Simulation summary

r2SCAN+rVV10 gives the band of the bend of OH bonded to two In (3 modes per cell) on hydroxylated cubic bixbyite In2O3(111) at a bridging OH coverage of 3.4 per nm² (slab model with a cell area of 1.8 nm²) (remark: such values missed their lab check in r2SCAN+rVV10) a harmonic wavenumber of the band's lowest mode of 752 cm-1 and a harmonic wavenumber of the band's highest mode of 760 cm-1.
ωB97M-V/SMD//B3LYP-D4 predicts that the aqueous cleavage of the Si-O bond of Si(OSiH3)2(CH3)-OSiH3 (a cluster model of a low-k organosilicate) by acetic acid (with 3 extra water molecules treated explicitly, 1 mol L⁻¹ etchant, direct pathway involving no adduct) (remark: this method missed its lab check) has a gas-phase electronic part of the Gibbs energy barrier at 25 °C of 69.6 kJ/mol, a continuum solvation part of the Gibbs energy barrier at 25 °C of -35.0 kJ/mol, a zero-point part of the Gibbs energy barrier at 25 °C of -0.8 kJ/mol, a thermal enthalpy part of the Gibbs energy barrier at 25 °C of -4.0 kJ/mol and an entropic (-TΔS) part of the Gibbs energy barrier at 25 °C of 65.3 kJ/mol.
transition-state theory on optB88-vdW//r2SCAN+rVV10 predicts that the reaction NH2* + toluidine → C7H8N* + NH3 (toluidine = p-toluidine) on non-crystalline Si3N4 with 4.3 surface NH2 and 4.3 surface NH per square nanometer (lateral cell area 1.16 nm², under 10 Pa of gas) (remark: r2SCAN+rVV10 missed its lab check on sticking probabilities; crowded by its periodic images; its edge-sharing tetrahedra may be unusually reactive; one patch of a glass that a learned potential made; the slab has a lower form; with estimated vibrations) has a log10 of the rate constant of the reaction from the adsorbed state in s⁻¹ (250 °C) of -4.5.
PBEsol on HSE06 geometries predicts that a Fe_i center in 4H-carborundum (4H polytype, charge 0, spin 1, about C3v symmetry, nucleus: Fe with 4 C at 1.83 to 2.05 Å and 6 Si at 2.21 to 2.33 Å, part of the defect and with the most spin) has a net spin on the atom (in its Voronoi cell) of 1.299 electrons.
rev-vdW-DF2 predicts that BN/NbSi2(10-12) (Si-terminated) has a net Bader charge on the adsorbate of -1.87 e, a work function change on adsorption (one adsorbate per 1.53 nm²) of -0.08 eV and a highest harmonic wavenumber of the adsorbate of 1190 cm-1.
HISS + transition-state theory with a kT/h prefactor predicts that an In dangling bond (backed by two P and one O) near the interface of HfO2 on In-terminated InP(001) (0.9 Å into the InP from interface 2, the lower cation-terminated (001) face of InP against HfO2, total charge 0, reaction: In• + H2 → In-H + H) (remark: one path at one site in one model; the dangling bond's spin starts on another atom; the released atom ends up bonded, not free; not checked against measurements) has a log10 of the zero-point-corrected forward rate per second (at 125 °C) of -10.0, a log10 of the zero-point-corrected forward rate per second (at 400 °C) of -0.4, a log10 of the zero-point-corrected reverse rate per second (at 125 °C) of 4.0 and a log10 of the zero-point-corrected reverse rate per second (at 400 °C) of 7.8.
PBEsol + Boltzmann transport with a constant mean free path predicts that CaNi2P2 (space group #139) (r2SCAN-optimized geometry) (remark: the same calculation in r2SCAN missed its lab check) has an ordinary weak-field Hall coefficient at 295 K (negative if electron-like) (field along a) of -0.379 ×10⁻¹⁰ m³/C, an ordinary weak-field Hall coefficient at 295 K (negative if electron-like) (field along c) of -0.010 ×10⁻¹⁰ m³/C and an ordinary weak-field Hall coefficient at 295 K (negative if electron-like) (averaged over directions) of -0.256 ×10⁻¹⁰ m³/C.
scalar-relativistic r2SCAN gives an isolated system of one neutral argon atom and one neutral bromine atom (lowest-energy state found, with respect to the isolated atoms) (remark: not checked against measurements) an interaction energy (0.2 Å apart) of 11555.3 eV, an interaction energy (0.25 Å apart) of 7068.7 eV, an interaction energy (0.3 Å apart) of 4597.1 eV, an interaction energy (0.35 Å apart) of 3164.1 eV, an interaction energy (0.4 Å apart) of 2282.1 eV and an interaction energy (0.45 Å apart) of 1672.0 eV.
HSE06 on r2SCAN+rVV10 geometries predicts that GaN in the flat-layer P6_3/mmc-type hexagonal structure (planarity imposed), with Zn on 33.3% and Ta on 16.7% of cation sites (relaxed lattice parameters and positions (zero stress), one Ga24Zn16Ta8N48 SQS, no configurational averaging) (remark: not checked against measurements) has a highest filled level relative to the wurtzite phase's (aligned at the anions) of -0.72 eV and a lowest empty level relative to the wurtzite phase's (aligned at the anions) of -0.09 eV.
transition-state theory on r2SCAN+rVV10 predicts that RuO4 adsorbed on a full inhibitor layer of diethyl sulfide (bound by Et2S → C4H9S* + ½ H2; 2.7 per nm²) on bare Cu(111) (1.48 nm² cell, gas at 10 Pa) (remark: not checked against measurements; the inhibitors move aside, over an unknown barrier; with estimated vibrations) has a log10 of the equilibrium fractional coverage by the intact molecule, ignoring reactions (250 °C) of 0.0.
ωB97M-V//ωB97X-D3(BJ) predicts that gaseous La(SMe)3 (name: tris(methanethiolato)lanthanum) has a change in the cation's energy on relaxing from the neutral's geometry of -0.92 eV and a change in the anion's energy on relaxing from the neutral's geometry of -0.09 eV.
DFT-r2SCAN gives V on W's site in amorphous W2N (mean over sites) (remark: not checked against measurements; a learned potential made the glass) a substitution energy (against bulk V and bulk W) of -0.68 eV.
r2SCAN-D4/SMD//B3LYP-D4 gives the aqueous-phase reaction of Ti(OH)3(OTi(OH)3) with H2O to give two molecules of Ti(OH)4 (solutes in molecular (undissociated) form, 1 M in pure water, implicit solvation only) (remark: checked against only a few measurements) a Gibbs energy of reaction at 25 °C of 14.1 kJ/mol.
CCSD(T)//ωB97X-D3(BJ) gives the gas-phase EI fragmentation FeH(CO)2 + e⁻ → [Fe(CO)2]⁺ + H + 2e⁻ (remark: not checked against measurements; a ground state's spin is unsure) a thermochemical threshold energy at 0 K of 8.87 eV.
ωB97X-D3(BJ) predicts that gaseous ZnEt(OH)⁺ (doublet, cation of: ethyl(hydroxo)zinc) has a zero-point energy of 2.032 eV.
ωB97M-V/C-PCM//B3LYP-D4 predicts that the reaction of HCl with the gallium silicate model compound Ga(OH)2(H2O)-OSi(OH)3 to break the Ga–O bond under aqueous conditions (route starting with metal binding of the new group, in 1 M pre-associated etchant with 3 extra explicit solvent waters) (remark: this method missed its lab check; includes the metal's uptake of water; the metal may hold too few waters; forms with a further bridge, which can be much lower, were left out) has a Gibbs energy of the reactant complex relative to the separated reactants (25 °C) of -27.0 kJ/mol, a Gibbs energy of the first transition state relative to the separated reactants (Ga-Cl forms, 25 °C) of -31.7 kJ/mol, a Gibbs energy of the first intermediate relative to the separated reactants (with the bond whole and a new group other than water on the metal, 25 °C) of -59.5 kJ/mol, a Gibbs energy of the second intermediate relative to the separated reactants (with the bond whole and a new group other than water on the metal, 25 °C) of -34.7 kJ/mol, a Gibbs energy of the third transition state relative to the separated reactants (Ga-O breaks, 25 °C) of -29.7 kJ/mol and a Gibbs energy of the product complex relative to the separated reactants (25 °C) of -44.7 kJ/mol.